At the hybrid DFT (HSE06) level, near-interfacial V_O defect with one Cl atom added, a-HfO2 on a-InGaZn4O7 (in the amorphous InGaZn4O7, 0.6 Å away from interface 1) (remark: one site in one model) shows a net spin moment (charge state +1) of 0.00 μB, a length of the Cl atom's shortest bond, to Ga (charge state +1) of 2.301 Å and an intrinsic atomic orbital (IAO) charge of the Cl atom (charge state +1) of -0.27 e.
At the DFT (r2SCAN) level, substitutional Te on the O site in monoclinic zirconium(IV) oxide (3-fold Zr-coordinated O site, mean distance 2.09 Å, total magnetic moment 1 μB for q = +3 and 0 μB for q = +2, metastable configuration for q = +3) (remark: it has rearranged away from the named sites; one charge is never the lowest (negative U); such values missed their lab check) shows an emission width at 0 K (electron capture at charge +3) of 0.49 eV.
According to ωB97M-V/SMD//B3LYP-D4 with 12 explicit outer waters plus a DLPNO-CCSD(T) correction found without them, the ionization equilibrium [WO2(C3H2O4)(OH)(H2O)]⁻ ⇌ H⁺ + [WO2(C3H2O4)(OH)2]²⁻ in water (ligand, in any protonation state: malonate) (remark: the same calculation in ωB97M-V/SMD missed its lab check; the method's mean absolute error on like measurements is 1.9 log units) has a pKa at 25 °C of 5.1.
According to RPBE on r2SCAN geometries, slip by 1/6[11-2] on (111) in TiAl [P4/mmm] (under 3% compressive strain along the plane's normal, counting the work against that constant stress) (remark: not checked against measurements) has a unstable stacking fault energy (relaxed only along the normal) of 384 mJ/m² and a fault energy after the whole slip (relaxed only along the normal) of 168 mJ/m².
At the HSE06 (partly with r2SCAN force constants) + T-matrix and Boltzmann transport level, substitutional W on the In site in c-diindium trioxide (indium site of C2 point symmetry, charge q = +3, scattering from mobile carriers omitted, [defect] = 1 × 10²⁶ m⁻³, temperature 300 K, relaxation-time approx.) (remark: the same calculation in r2SCAN missed its lab check on dopants that give free carriers; the defect's scattering is probably a little low) shows a phonon frequency (below which 50% of the heat is carried) of 1.2 THz and a phonon mean free path (below which 50% of the heat is carried) of 170 nm.
According to DFT (r2SCAN), substitutional Be on the Ta site in amorphous Ta36Si14N50 (average over sites) (remark: not checked against measurements; a learned potential made the glass; only 1 site gave a value) has a substitution energy (against bulk Be and bulk Ta) of 0.35 eV.
According to rev-vdW-DF2, H2S adsorbed on Mo(110), with half a layer of O in threefold hollows (2×1) (coverage 0.89 per nm², intact) (remark: not checked against measurements; at best metastable, as a reacted form is lower in r2SCAN+rVV10) has an adsorption energy (negative if bound) of -0.74 eV.
According to harmonic transition-state theory on RPBE//rev-vdW-DF2, BHOC(CH3)(CHC(CH3)(O))(ads) → BOC(CH3)(CHC(CH3)(O))(ads) + H(ads) on Rh(211) has a log10 of the backward rate constant in s⁻¹ (300 °C, per site at unit coverages) of 7.8.
At the HSE06-D3(BJ)//r2SCAN+rVV10 level, bis(cyclopentadienyl)dihydridomolybdenum adsorbed on a full inhibitor layer of (dimethylamino)trimethylsilane (bound by SiMe3(NMe2) + H* → SiC3H9* + C2H7N; 2.8 per nm²) on amorphous SiO2 film surface with an areal OH density of 4.1/nm² (simulation cell cross-section 1.45 nm²) (remark: not checked against measurements; one patch of a glass that a learned potential made; the slab has a lower form) shows a molecular adsorption energy (negative if bound) of -0.64 eV.
At the DFT (r2SCAN) level, the H-N pair (H_i–N_O) in m-hafnium(IV) oxide (charge +2, at a 3-fold site of O, C1 symmetry, atom: the defect's H, with 1 N as neighbours) shows a distance H···O (to the nearest acceptor that the N-H faces) of 2.12 Å, a distance N···O (to the nearest acceptor that the N-H faces) of 2.65 Å and an angle N-H···O (to the nearest acceptor that the N-H faces) of 111 degrees.
According to DFT (r2SCAN), an O atom (bonded to 2 Ga and 1 Zn; 2.79 Å from the defect) at an O vacancy holding one H (charge -1; as H on metal; the missing O was bonded to 1 In, 2 Ga and 1 Zn; nearest metals Ga at 1.8 Å, In at 2.5 Å, Ga at 2.5 Å, Zn at 2.7 Å and Zn at 2.9 Å) in underdense amorphous InGaZnO4 of density 5.53 g/cm³ (remark: such values missed their lab check; a learned potential made the glass; it may ionize in a larger cell; metals trap two of the electrons, and in HSE06 such forms are almost never as stable as charge +1; includes a lasting rearrangement of the glass) has a quadrupole coupling C_Q of ¹⁷O of 5.88 MHz and a field-gradient asymmetry η of 0.73.
At the transition-state theory on HSE06-D3(BJ)//r2SCAN+rVV10 level, MoCl5 adsorbed on a full inhibitor layer of benzoic acid (bound by PhCOOH + NH2* → C7H5O2* + NH3; 4.3 per nm²) on amorphous Si3N4 with 4.3 NH2 and 4.3 NH per 100 Å² of surface (simulation cell cross-section 1.16 nm²) (remark: not checked against measurements; its electronic state is in doubt; one patch of a glass that a learned potential made; the slab has a lower form; with estimated vibrations) shows a log10 of the rate constant of molecular desorption in s⁻¹ (250 °C) of 12.5.
At the r2SCAN+rVV10 level, one Pd atom on free-standing monolayer 1H-MoS2 with a 21.8° tilt boundary of pentagons and heptagons, with S-S bonds (remark: this method missed its lab check) shows a binding energy (at its deepest site, against the free atom, positive if bound) of 4.26 eV, an energy relative to the free atom (at the transition state for passing through) of -3.03 eV, an energy relative to bulk Pd (at its deepest site) of 0.17 eV, an energy relative to bulk Pd (at the transition state for passing through) of 1.41 eV, an energy relative to an adatom on the pristine sheet (at its deepest site) of -1.61 eV and an energy relative to an adatom on the pristine sheet (at the transition state for passing through) of -0.38 eV.
At the r2SCAN-D4//ωB97X-D3(BJ) level, the gas-phase reaction CH3CH2SH + cyclo[OSiH2OSiH2OSiH2] → CH3CH2SSiH2OSiH2OSiH2OH (second reactant: a molecular model of a siloxane ring of three Si; surface modeled: silica) (remark: not checked against measurements) shows an activation enthalpy at 298 K (from separated reactants, singlet path) of 117.0 kJ/mol.
At the HSE06 (relaxed in HSE06) level, an interstitial O2 in amorphous InGaZnO_x (In:Ga:Zn = 2:1:3) (at a site beside a void where it rests at charge 0 as a triplet O2 molecule, with O bonded to Zn at 2.32 Å, and O bonded to Zn at 2.35 Å) (remark: a learned potential made the glass; not checked against measurements, and a related check on crystals missed; one site in one model; includes a lasting rearrangement of the glass) shows an effective correlation energy U of 0.01 eV.
At the ωB97X-D3(BJ) level, the gas-phase reaction C6H5NH2 + Si(O)(OSiH3)2 → Si(OH)(OSiH3)2(NHC6H5) (second reactant: a molecular model of a silanone, which is an Si=O; surface modeled: silica) shows an activation entropy at 298 K and 1 bar (from separated reactants, singlet path) of -198.2 J/(mol K) and a zero-point contribution to the activation enthalpy (from separated reactants, singlet path) of -1.3 kJ/mol.
At the HISS level, the H interstitial at the SiO2/Si0.75Ge0.25(001) interface (Si0.75Ge0.25 strained to Si) (5.4 Å from interface 1 in a-SiO2, bonded to 1 O for q = +1 and to 1 Si for q = -1) (remark: one site in one model; shallow levels aren't counted; its depth differs with its charge) shows a stable charge with the Fermi level at the VBM of Si0.75Ge0.25 of 1 e and a stable charge with the Fermi level at the CBM of Si0.75Ge0.25 of -1 e.
According to hybrid DFT (HSE06), a Ga vacancy near the interface of Al2O3 on GaN(0001) (3.4 Å deep in GaN from interface 1, the Ga-polar (0001) face of GaN in contact with Al2O3, 4-fold N coordinated) (remark: one site in one model) has a net spin moment (charge state -1) of 2 μB, a shortest distance across the vacancy, N-N (charge state -1) of 3.45 Å and a largest Hirshfeld spin of one atom, on N (charge state -1) of 0.75 μB.
According to B2GP-PLYP-D3(BJ)//ωB97X-D3(BJ), the WHF4⁻ + F dissociation channel of electron attachment to an isolated WHF5 molecule (remark: not checked against measurements) has a thermochemical threshold energy at 0 K of 2.04 eV.
At the PBEsol (partly with r2SCAN force constants) + T-matrix and Boltzmann transport level, substitutional Ge on the Al site in zincblende aluminum monophosphide [F-43m] (+1 charge state, excluding phonon scattering by free carriers) (remark: the same calculation in r2SCAN missed its lab check on dopants that give free carriers; the defect's scattering is probably a little low) shows a lattice thermal conductivity at 300 K (1e17 defects/cm³) of 82.6 W/(m K), a lattice thermal conductivity at 300 K (1e18 defects/cm³) of 82.0 W/(m K), a lattice thermal conductivity at 300 K (1e19 defects/cm³) of 77.1 W/(m K), a lattice thermal conductivity at 300 K (1e20 defects/cm³) of 54.3 W/(m K) and a lattice thermal conductivity at 300 K (1e21 defects/cm³) of 23.3 W/(m K).
At the DFT-PBEsol level, substitutional Sn on the Si site in 3C-carborundum [F-43m] (zero net charge) (remark: from a small supercell, whose images affect the defect strongly) shows a distance from Sn to C (the 4 nearest C) of 2.08 Å and a stretching force constant between Sn and C (the 4 nearest C) of 12.2 eV/Å².
At the harmonic transition-state theory on r2SCAN+rVV10//rev-vdW-DF2 level, the reaction Ti(N(CH3)2)2CpN* → Ti(N(CH3)2)2(Cp)* + N* on N/Ti-terminated TiN(100) (remark: the same calculation in rev-vdW-DF2 missed its lab check on barriers; a much lower path may exist; DFT didn't follow the whole path) shows a log10 of the forward rate constant in s⁻¹ (200 °C) of -15.4, a log10 of the forward rate constant in s⁻¹ (300 °C) of -10.5, a log10 of the forward rate constant in s⁻¹ (400 °C) of -7.1 and a log10 of the backward rate constant in s⁻¹ (300 °C, per site at unit coverages) of 4.7.
At the r2SCAN+rVV10 level, one In atom on free-standing monolayer 1H-MoS2 with three empty S columns about one ring (remark: not checked against measurements) shows a barrier to pass through the sheet from where it lands of 2.08 eV and a barrier to pass through the sheet from its deepest site of 2.27 eV.
According to r2SCAN-D4//ωB97X-D3(BJ), the unimolecular gas-phase decomposition of Mo(C2H4)(CO)5 to Mo(CO)5 + C2H4 (remark: not checked against measurements) has a bond dissociation energy at 0 K of 1.19 eV.
According to r2SCAN+rVV10 with HSE06 band edges, substitutional As on the Zn site in ZnTe (zinc telluride) (remark: a charge may not be stable; such peaks were too low in GaN) has an emission peak if radiative (hole capture at charge 0) of 0.57 eV.
At the DFT (r2SCAN) level, an O atom (neighbours In at 2.11 Å (which has 6 O), In at 2.20 Å (6 O), In at 2.22 Å (6 O), In at 2.58 Å (4 O); 2.79 Å from the defect) at an O vacancy holding one H (charge +1; as H on metal; the missing O was bonded to 3 In; nearest metals In at 2.0 Å, In at 2.1 Å, In at 2.8 Å, In at 3.3 Å and In at 3.7 Å) in amorphous In-Zn oxide (In:Zn = 2:1) (remark: not checked against measurements; a learned potential made the glass; without the cell's charged background, about 0.2 eV higher per unit of positive charge; with the core hole its sign may differ) shows an initial-state O 1s binding-energy shift (relative to its element's mean in the defect-free film) of 0.24 eV and an initial-state O 1s binding-energy shift (relative to the same atom without the defect) of 0.41 eV.
At the transition-state theory on rev-vdW-DF2//r2SCAN+rVV10 level, the reaction O-H* + Mo(NMe2)4 → O-Mo(NMe2)3* + HNMe2 (Mo(NMe2)4 = tetrakis(dimethylamido)molybdenum) at a full inhibitor layer of bis(dimethylamino)dimethylsilane (bound by SiMe2(NMe2)2 + H* → SiC4H12N* + C2H7N; 1.8 per nm²), less one molecule per cell, on amorphous Al2O3 with 7.2 OH per nm² (1.11 nm² cell, gas at 10 Pa) (remark: not checked against measurements; an unconfirmed saddle; one patch of a glass that a learned potential made; the slab has a lower form; with estimated vibrations) shows a log10 of the reverse rate constant in s⁻¹ (250 °C) of 8.7 and a log10 of the reaction probability per collision (250 °C) of -5.4.
At the transition-state theory on rev-vdW-DF2//r2SCAN+rVV10 level, (cyclopentadienyl)tris(dimethylamido)hafnium adsorbed on a full inhibitor layer of butylamine (bound by BuNH2 → C4H10N* + ½ H2; 6.1 per nm²), less one molecule per cell, on bare W(110) (1.48 nm² cell) (remark: not checked against measurements; with estimated vibrations) shows a log10 of the rate constant of molecular desorption in s⁻¹ (150 °C) of 12.9.
At the rev-vdW-DF2//r2SCAN+rVV10 level, the reaction MoO2Cl* → MoO2* + Cl* (further dissociation; following MoO2Cl2 → MoO2Cl* + Cl*; the grafted Mo is bonded to three Ge of the surface) on bare p(2×2) reconstruction of Ge(100), dimers buckled (periodic surface cell, 1.28 nm²) (remark: not checked against measurements; a lower path may exist) shows an activation barrier of 1.23 eV and a reverse barrier of 0.48 eV.
At the RPBE//r2SCAN+rVV10 level, the reaction Hf(CH3COO)4* + 4 H* (on O) → Hf vacancy holding 4 H + Hf(CH3COO)4(g) at a top Hf atom (originally bonded to 6 O) on pristine monoclinic HfO2(-111) (1.31 nm^2 surface supercell) (remark: not checked against measurements; a state may be metastable; crowded by its periodic images; the last uptake includes an O atom's return to its site) shows a desorption energy of the etch product of 2.00 eV.
According to PBEsol on rescaled r2SCAN geometries, an isolated [2-1-10] wire in vacuum, 0.95 nm in diameter, of MoP (molybdenum monophosphide) [P-6m2] (modeled as a periodic Mo8P8 cell of 16 atoms) has a density of states at the Fermi level of 0.739 states/(eV atom).
At the r2SCAN+rVV10 level, TiO2 with a rutile-type crystal structure ((110) film strained 25% of the way to the lattice of SnO2, space group Imma) (remark: not checked against measurements; its symmetry isn't settled) shows a share of O in the valence band edge of 0.98 and a share of Ti in the conduction band edge of 0.97.